Simulation summary

crystal & space group & system & theory & remark & result \\
\hline
TaGdO4 & P2/c & Ge_Ta defect, 1/4 substitution & r²SCAN+SOC & - & net spin magnetic moment per cell 26.9 Bohr magnetons; highest spin magnetic moment among all atomic sites 6.725 Bohr magnetons; largest orbital moment magnitude on any atom 0.013 Bohr magnetons \\
BiPd4P & Cm & - & HSE06 & - & cell volume per atom 17 Å³/atom \\
InIr4Ca2Ge3 & C222 & - & BEEF-vdW & - & density of electronic states g(E) within roughly 0.4 eV on either side of the Fermi level 0.426 states/eV per atom \\
AlGaMnO4 & Cmcm & Al_Ga^{×} defect, cell size N_atoms = 28 & HSE06 & not the ground state & theoretical largest Eg near the Fermi energy 2.748 eV; theoretical energy of the lowest unoccupied state relative to the highest occupied state 2.748 eV; net spin magnetic moment per cell 20 Bohr magnetons; highest spin magnetic moment among all atomic sites 4.478 Bohr magnetons \\
Cu2Au8Mn & C2/m & - & LDA & - & total magnetic moment per atom 0.4 μ_B/atom \\
Ca2Pt4Zn3Sn & P-4m2 & neutral Ca vacancy, 30-atom cell, from the pure elements & HSE06 & doubtful: it includes the strain energy of another functional's geometry & energy of formation 3.7 eV \\
ordered Sr0.75Ca0.25S & P4/mmm & P_S defect (next to 6 Sr), 1/16 substitution & r²SCAN+D4 & - & theoretical largest Eg near the Fermi energy 2.083 eV; theoretical energy of the lowest unoccupied state relative to the highest occupied state 0.000 eV \\
Ni5Fe2 & R-3m & - & PBEsol & - & density of electronic states g(E) within roughly 0.4 eV on either side of the Fermi level 1.262 states/eV per atom; spin polarisation in the vicinity of the Fermi level -44.78 %; highest spin magnetic moment among all atomic sites 2.385 Bohr magnetons \\